Simulation summary

Formula & Symmetry & System & Functional & Remark & Result \\
\hline
Cu3Sb0.25Fe0.75S4 & I-42m & random solid solution & r²SCAN & - & cell volume per atom 18.0 Å3/atom \\
ScRh3Ga2 & P-3m1 & (0001) surface, ending in half a plane of Rh over Ga & r²SCAN & - & work function Φ 4.84 eV \\
Zn2SeS & R3m & Al on Zn's site, site 3a at 0 0 0, in the growth that favours it most & r2SCAN with HSE06 band edges & - & formation energy at the VBM for charge state +1 -1.49 eV; formation energy at the VBM for charge state 0 1.10 eV; formation energy at the VBM for charge state -1 4.35 eV \\
Cu2CdGeTe2Se2 & Fmm2 & In on Cd's site, in the growth that favours it most & r2SCAN+rVV10 with HSE06 band edges & - & formation energy (E_F = E_g/2) 0.33 eV \\
Mg5Pd2 & P63/mmc & dilute Cr solute & r²SCAN & it replaces Pd & E_sol at the solubility limit 0.87 eV; misfit volume ΔV 8.3 Å³ per solute atom; impurity magnetic moment 3.8 μB \\
cubic Ca3AsCl3 & Pm-3m & oxygen at the arsenic position (O_As), at the defect's most favorable μ limit & r2SCAN+rVV10 with HSE06 band edges & - & formation energy (E_F = E_g/2) 1.25 eV \\
ε-Ag3Sn & Pmmn & dilute V solute & r²SCAN & it replaces Ag & E_sol at the solubility limit 0.85 eV; misfit volume ΔV -1.4 Å³ per solute atom; impurity magnetic moment 2.7 μB \\
quartz (SiO2) & P3221 & carbon–gallium defect pair (C_Si–Ga_Si) & PBE0 & the host may rearrange around C_Si–Ga_Si(+1) & binding energy E_b (C_Si (q = +1) + Ga_Si (q = 0) ⇌ (C_Si–Ga_Si) (q = +1), energy cost of separating the pair) 0.88 eV \\
rhombohedral Mn3WO6 & R-3 & (11-20)-oriented surface, terminated by a half layer of Mn over 2 O & r2SCAN+U & - & calculated surface bandgap E_g 1.74 eV \\
triclinic Y4Zr3O12 & P-1 & (21-3)-oriented surface, terminated by Y2ZrO6 over Zr & r²SCAN & - & outward displacement of the outermost Zr atoms relative to the slab centre -0.37 Å; outward displacement of the outermost Y atoms relative to the slab centre -0.25 Å \\
Sr4CaMn2O6S2 & P-4m2 & neutral O vacancy, site 2g at 0 0.5 0.57, O-rich & r²SCAN & - & energy of formation with atoms fixed at their unrelaxed positions 4.67 eV; Δμ_tot 0.0 μB \\
Tm3B5O12 & Pmna & C on O's site, site 4g at 0.25 0.34 0.25 & r2SCAN with HSE06 band edges & further charges may be stable; 4f levels left out & E(−/2−) - E_VBM 4.52 eV; E_CBM - E(−/2−) 2.65 eV \\